With PBEsol on HSE06 geometries, we obtain for an Y–vacancy defect pair (Y_Zr–v_O) in ordered Hf0.5Zr0.5O2 (Pc, no. 7) (polar orthorhombic phase, Hf and Zr in alternate (001) planes, charge +2, spin 1/2, on the O site with 1 Hf and 2 Zr at a mean 2.11 Å, about C1 symmetry, nucleus: Hf with 7 O at 2.05 to 2.22 Å, 2.14 Å from the atom with the most spin) a Voronoi spin population of the atom of -0.012 electrons.
With r2SCAN+rVV10, we obtain for a wurtzite Al0.86Sc0.14N(0001) film sandwiched between N-terminated NbN(111) electrodes under short-circuit conditions (8 cation layers thick, ordered alloy with zigzag minority-cation chains, rock-salt NbN strained to match the film, single domain) (remark: the same calculation in HSE06 missed its lab check; an electrode reconstructed; an interface reacted) an n-type Schottky barrier with polarisation pointing away from the interface of 3.09 eV, a Schottky barrier for electrons ΦBn (P toward the contact) of 2.51 eV, a Φp (P pointing away from the interface) of 0.55 eV and a hole SBH at the interface on the head side of the polarization vector of 1.13 eV.
Calculations on the reaction AsH2C(CH3)3(g) → AsHC(CH3)3* + H* (dissociative adsorption) at the two atoms of one dimer (bare Ge and bare Ge) on otherwise Cl-terminated Ge(001)-(2×1) (2.56 nm² supercell) with r2SCAN+rVV10 (remark: this method missed its lab check on barriers) yield an activation barrier from the adsorbed state of 0.95 eV, a ΔETS with reactants at infinite separation as reference of -0.96 eV and a barrier for the reverse reaction of 1.04 eV.
Calculations on a C interstitial (C_i) in luzonite-type Ga0.75Al0.25As (alloy with an ordered atomic arrangement) with HSE06 (remark: a lower state may be missing; this method missed its lab check on levels) yield a spectral width of the emission at T = 300 K (h⁺ capture, initial q = -1) of 0.35 eV.